DFT results

- crystalline Hf3TiN4 on amorphous Al2O3 with 7 O/nm² between them: r2SCAN with HSE06 band edges (remark: a learned potential made the glass; doubtful) hole barrier 3.602 eV
- gallium nitride/a-Hf0.6Y0.4O1.8 interface: r2SCAN with hybrid band edges (remark: a learned potential made the glass) hole barrier 1.42 eV